- Sr3V2O8 [R-3m, no. 166], point defect As_O (2-fold site), 1/16 substitution: r2SCAN total magnetic moment per cell 1 Bohr magnetons, max. atomic spin moment ms 0.362 Bohr magnetons
- Bi2Al4O9 [Pbam], Hg substituting for Al (6-fold site), 1 in 8: PBEsol (remark: doubtful) total magnetic moment per cell 0.500 Bohr magnetons, max. atomic spin moment ms 0.126 Bohr magnetons
- TiSi3O8 [P2/m, no. 10], point defect N_O (site 4 of 4), 12.5% N doping: LDA total magnetic moment per cell 0.978 Bohr magnetons, max. atomic spin moment ms 0.285 Bohr magnetons
- In2PAs [P3m1, no. 156], neutral point defect Vac_P, supercell of 36 atoms: r2SCAN (remark: doubtful) total magnetic moment per cell 0.239 Bohr magnetons, max. atomic spin moment ms 0.022 Bohr magnetons
- Cd2OSe [I-42d, no. 122], point defect Ag_Cd, 1/16 substitution: LDA+U total magnetic moment per cell 0.934 Bohr magnetons, max. atomic spin moment ms 0.222 Bohr magnetons
- post-perovskite MgGeO3, point defect Co_Mg, 1/6 substitution: r²SCAN+rVV10 total magnetic moment per cell 3 Bohr magnetons, max. atomic spin moment ms 2.591 Bohr magnetons
- chalcopyrite CdGeAs2 [I-42d], Fe substituting for Cd, 1 in 8: PBEsol (remark: doubtful: the moment doesn't fit the electron count, so bands are partly filled on this k-mesh) total magnetic moment per cell 3.852 Bohr magnetons, max. atomic spin moment ms 2.881 Bohr magnetons
- KBPO4F [Cc], neutral F vacancy, 48-atom cell: PBEsol+D3(BJ) total magnetic moment per cell 1 Bohr magnetons, max. atomic spin moment ms 0.655 Bohr magnetons
- M-type YTaO4, point defect Nb_Y, 1/4 substitution: LDA total magnetic moment per cell 1.998 Bohr magnetons, max. atomic spin moment ms 1.354 Bohr magnetons
- GaAl2AsSb2 [P3m1, no. 156], point defect Sn_Al (site 1 of 4), 1/16 substitution: SCAN+rVV10 (remark: doubtful: the moment doesn't fit the electron count, so bands are partly filled on this k-mesh) total magnetic moment per cell 0.556 Bohr magnetons, max. atomic spin moment ms 0.106 Bohr magnetons
- pyrochlore Sc2Mn2O7, point defect Y_Sc, 1/8 substitution: TM total magnetic moment per cell 24 Bohr magnetons, max. atomic spin moment ms 2.778 Bohr magnetons
- Ta2NbFe8Ga [P3m1, no. 156], neutral point defect Vac_Ta (next to 12 Fe, 1 Ga and 3 Nb), supercell of 36 atoms: TASK (remark: doubtful: the result may have an error that comes from the set-up or the analysis) total magnetic moment per cell 11.57 Bohr magnetons